## VCrIr3Mn3 (P-6m2), -1% uniaxial strain along [11-20]
SevenNet-l3i5 (machine-learned potential) results
remark: without LO-TO splitting
ω_max(Γ): 317 cm^-1

## SnPtSe (Pca21, #29)
PET-MAD-S 1.6 (machine-learned potential) results
remark: without LO-TO splitting
ω_max(Γ): 209 cm^-1

## Hg3La2Ba (P4/mmm, #123)
PBEsol results
remark: without LO-TO splitting
ω_max(Γ): 92 cm^-1

## PtNb (P4/mmm, #123)
r2SCAN results
remark: without LO-TO splitting
ω_max(Γ): 189 cm^-1

## Al3Ga2As5 (R3m, #160)
SG4 results
remark: without LO-TO splitting
ω_max(Γ): 378 cm^-1

## MoCl6 (P-31m, #162), at a pressure of 1 GPa
r2SCAN+D3(BJ) results
remark: without LO-TO splitting
ω_max(Γ): 394 cm^-1

## Al2ZnCo3 (P4/mmm, #123)
HSE12 results
remark: without LO-TO splitting
ω_max(Γ): 432 cm^-1

## Zn2Sc2Ba (Cmmm, #65)
HSE06 results
remark: without LO-TO splitting
ω_max(Γ): 218 cm^-1

## Ti6SeO5 (P-62m)
GFN1-xTB (tight binding) results
remark: without LO-TO splitting
ω_max(Γ): 354 cm^-1

## VTa5N6 (P-6, #174)
PET-OMAD-S (machine-learned potential) results
remark: without LO-TO splitting
ω_max(Γ): 727 cm^-1

## Nb5Cr (Cmmm)
PBEsol results
remark: without LO-TO splitting
ω_max(Γ): 246 cm^-1

## ThCdF6 (Fm-3m, #225)
r2SCAN results
remark: without LO-TO splitting
ω_max(Γ): 590 cm^-1

## YMg5 (Cmmm, #65), [001], [100] shear strain component = +2.4%
HSE06 results
remark: without LO-TO splitting
ω_max(Γ): 237 cm^-1

## Al2Ga3P3As2 (Imm2, #44)
MACE-MPA-0 (machine-learned potential) results
remark: without LO-TO splitting
ω_max(Γ): 419 cm^-1

## TiTaInC (P-6m2)
PET-OMAD-S (machine-learned potential) results
remark: without LO-TO splitting
ω_max(Γ): 677 cm^-1

## FeCr3Mo2 (R-3m, #166), at a pressure of 8 GPa
PET-OMat-S (machine-learned potential) results
remark: without LO-TO splitting
ω_max(Γ): 405 cm^-1

## N2Te3O (Cc, #9)
rVV10 results
remark: without LO-TO splitting
ω_max(Γ): 687 cm^-1

## Mo2N (dimolybdenum nitride) (P63/mmc, #194)
PET-MAD-S 1.6 (machine-learned potential) results
remark: without LO-TO splitting
ω_max(Γ): 525 cm^-1

## Ta2Zr2SiGe (Imma, #74), under biaxial strain of +2% in the (001) plane, other dimensions fixed
r2SCAN results
remark: without LO-TO splitting
ω_max(Γ): 331 cm^-1

## AlNiTa (P-6m2, #187)
PBEsol results
remark: without LO-TO splitting
ω_max(Γ): 387 cm^-1

## Ga3In2N5 (I-4m2, #119)
HSE06 results
remark: without LO-TO splitting
ω_max(Γ): 686 cm^-1

## Zr2Bi (I4/mmm)
PBEsol results
remark: without LO-TO splitting
ω_max(Γ): 245 cm^-1

## CaMg3H4As4 (P2)
vdW-DF-cx results
remark: without LO-TO splitting
ω_max(Γ): 1932 cm^-1

## KGaSe2 (C2/c), +1.6% biaxial strain in the (001) plane
PBEsol results
remark: without LO-TO splitting
ω_max(Γ): 280 cm^-1